{"compound": "MgZr3Ti2", "space_group": "P4/mmm", "method": "PET-OMat-S (machine-learned potential)", "C44 [GPa]": 38.53, "Poisson's ratio (Hill)": 0.325, "longitudinal acoustic velocity (polycrystalline average) [km/s]": 4.605, "transverse acoustic velocity vT in polycrystalline form [km/s]": 2.345, "θD from the mean sound velocity [K]": 282.6}
{"compound": "Ga7NP3Sb3", "space_group": "R3m", "method": "PET-OMat-S (machine-learned potential)", "C44 [GPa]": 25.61, "Poisson's ratio (Hill)": 0.362, "longitudinal acoustic velocity (polycrystalline average) [km/s]": 4.028, "transverse acoustic velocity vT in polycrystalline form [km/s]": 1.871, "θD from the mean sound velocity [K]": 219.7}
{"compound": "Ti2WNi", "space_group": "Fm-3m", "method": "HSEsol+SOC", "C44 [GPa]": 83.42, "Poisson's ratio (Hill)": 0.300, "longitudinal acoustic velocity (polycrystalline average) [km/s]": 5.680, "transverse acoustic velocity vT in polycrystalline form [km/s]": 3.037, "θD from the mean sound velocity [K]": 418.0}
{"compound": "hexagonal LuTaAs2", "space_group": "P6_3/mmc", "method": "SevenNet-0 (machine-learned potential)", "C44 [GPa]": 55.32, "Poisson's ratio (Hill)": 0.377, "longitudinal acoustic velocity (polycrystalline average) [km/s]": 3.858, "transverse acoustic velocity vT in polycrystalline form [km/s]": 1.716, "θD from the mean sound velocity [K]": 211.9}
{"compound": "trigonal ordered Hg0.375Zn0.625S0.875Se0.125", "space_group": "P3m1", "method": "PET-MAD-S 1.6 (machine-learned potential)", "C44 [GPa]": 18.83, "Poisson's ratio (Hill)": 0.342, "longitudinal acoustic velocity (polycrystalline average) [km/s]": 4.060, "transverse acoustic velocity vT in polycrystalline form [km/s]": 1.992, "θD from the mean sound velocity [K]": 236.7}
{"compound": "LaZnAl2Si", "space_group": "I4mm", "method": "MACE-MPA-0 (machine-learned potential)", "C44 [GPa]": 45.55, "Poisson's ratio (Hill)": 0.289, "longitudinal acoustic velocity (polycrystalline average) [km/s]": 5.398, "transverse acoustic velocity vT in polycrystalline form [km/s]": 2.940, "θD from the mean sound velocity [K]": 361.7}
{"compound": "tetragonal Ta2Mo", "space_group": "P4/nmm", "method": "EAM (force field)", "C44 [GPa]": 94.26, "Poisson's ratio (Hill)": 0.331, "longitudinal acoustic velocity (polycrystalline average) [km/s]": 4.640, "transverse acoustic velocity vT in polycrystalline form [km/s]": 2.331, "θD from the mean sound velocity [K]": 302.2}
{"compound": "trigonal Cd6S4SeTe", "space_group": "P3m1", "method": "Stillinger-Weber (force field)", "C44 [GPa]": 31.71, "Poisson's ratio (Hill)": 0.251, "longitudinal acoustic velocity (polycrystalline average) [km/s]": 4.413, "transverse acoustic velocity vT in polycrystalline form [km/s]": 2.546, "θD from the mean sound velocity [K]": 281.7}
{"compound": "rhombohedral LuSc2N", "space_group": "R-3m", "method": "HSE", "C44 [GPa]": -6.01}
{"compound": "YCu6Sb", "space_group": "P4/mmm", "method": "MACE-MPA-0 (machine-learned potential)", "remark": "doubtful: the cell is unstable against strain in DFT", "C44 [GPa]": 24.34, "Poisson's ratio (Hill)": 0.442, "longitudinal acoustic velocity (polycrystalline average) [km/s]": 3.612, "transverse acoustic velocity vT in polycrystalline form [km/s]": 1.166, "θD from the mean sound velocity [K]": 158.8}
{"compound": "tetragonal Ta3Nb2Zn", "space_group": "P4/mmm", "method": "SevenNet-l3i5 (machine-learned potential)", "C44 [GPa]": 32.86, "Poisson's ratio (Hill)": 0.428, "longitudinal acoustic velocity (polycrystalline average) [km/s]": 4.145, "transverse acoustic velocity vT in polycrystalline form [km/s]": 1.469, "θD from the mean sound velocity [K]": 190.3}
{"compound": "rhombohedral Y3Ag3ZrTe8", "space_group": "R-3m", "method": "GGA-PBEsol", "C44 [GPa]": 9.20, "Poisson's ratio (Hill)": 0.361, "longitudinal acoustic velocity (polycrystalline average) [km/s]": 3.255, "transverse acoustic velocity vT in polycrystalline form [km/s]": 1.516, "θD from the mean sound velocity [K]": 165.3}
{"compound": "rhombohedral NiCd2Zn3O6", "space_group": "R3", "method": "PET-OMat-S (machine-learned potential)", "C44 [GPa]": 13.14, "Poisson's ratio (Hill)": 0.398, "longitudinal acoustic velocity (polycrystalline average) [km/s]": 4.910, "transverse acoustic velocity vT in polycrystalline form [km/s]": 2.018, "θD from the mean sound velocity [K]": 284.1}
{"compound": "MgHfIrTl", "space_group": "F-43m", "method": "PBEsol+D3(BJ)-ATM", "C44 [GPa]": 94.27, "Poisson's ratio (Hill)": 0.387}
{"compound": "tetragonal SrHfCuAs2", "space_group": "I-4m2", "method": "PET-OMat-S (machine-learned potential)", "C44 [GPa]": 14.93, "Poisson's ratio (Hill)": 0.322, "longitudinal acoustic velocity (polycrystalline average) [km/s]": 3.554, "transverse acoustic velocity vT in polycrystalline form [km/s]": 1.823, "θD from the mean sound velocity [K]": 215.1}
{"compound": "hexagonal Ta3Te4", "space_group": "P6_3/m", "method": "PET-MAD-S 1.6 (machine-learned potential)", "C44 [GPa]": 61.09, "Poisson's ratio (Hill)": 0.242, "longitudinal acoustic velocity (polycrystalline average) [km/s]": 3.449, "transverse acoustic velocity vT in polycrystalline form [km/s]": 2.011, "θD from the mean sound velocity [K]": 224.5}